First-principles data

compound  system  functional  remark  atomic s spin population ρ_s in the PAW sphere [electrons]  spin-up minus spin-down p occupancy of the atom's PAW sphere [electrons]  local d spin magnetization in the PAW sphere [electrons]
a-InGaZnO4 model prepared by cooling at 3 K/ps  Zn atom (neighbours O at 1.85, 1.91 and 2.00 Å; nearest metal Ga at 2.87 Å; 1.99 Å from the defect) at an O vacancy (charge +1; the missing O was bonded to 2 In, 1 Ga and 1 Zn; nearest metals Ga at 1.6 Å, Zn at 2.0 Å, In at 2.1 Å, In at 2.5 Å and Zn at 3.3 Å)  HSE06 on r²SCAN geometries  a learned potential made the glass; this form is never the stable one in HSE06  0.012  0.035  0.017